Compound; Symmetry; System; Theory; Average volume per atom [Å^3/atom]
In₂Ti₄CN; P3̄m1; -; PBEsol; 14.4
B2 AlPd; Pm3̄m; under an applied pressure of 5 GPa; PET-OMAD-S (machine-learned potential); 13.7
GeTaCSn; P3m1; under an applied pressure of 2 GPa; PBEsol; 18.6
YBe₂N₂Cl; P6̄m2; -; PET-OMAD-S+D3(BJ) (machine-learned potential); 11.2